First-principles data

Ga2SeS [P1]; r²SCAN+rVV10 (remark: doubtful: it includes the strain energy of another functional's geometry); GaS–GaSe mixing energy (R-3m endmembers as reference) 3.990 meV atom⁻¹